Simulation summary

Sr2SiGeS6 in Fm-3m by mBEEF (remark: doubtful: the cell and its end members may not have kept one structure) => energy of mixing from SrSiS3 and SrGeS3 in the Pm-3m structure -18.00 meV/atom